At the DFT (r2SCAN) level, LiEuBi [Pnma] shows a largest local moment of 6.93 μB, a magnetization of 0.98 T, an absolute spin polarisation at the Fermi level of 100 % and a magnetic energy difference ΔE = E_other − E_FM (lowest-energy other order) of 5 meV per magnetic atom.